At the rev-vdW-DF2 level, monoclinic ordered VHfS₂.₅Se₁.₅ (Pm, no. 6) shows an average distance from the Hf site to its 6 nearest neighbors of 2.568 Å.
At the r2SCAN level, Pb3HfTi2O9 (Pm) shows an average distance from the Hf site to its 6 nearest neighbors of 2.079 Å.
According to r2SCAN+rVV10, monoclinic HfSSe (Pm, no. 6) has an average distance from the Hf site to its 6 nearest neighbors of 2.602 Å.
At the r2SCAN+D3(BJ) level, TaTiVHfS8 (P2/m) shows an average distance from the Hf site to its 6 nearest neighbors of 2.499 Å.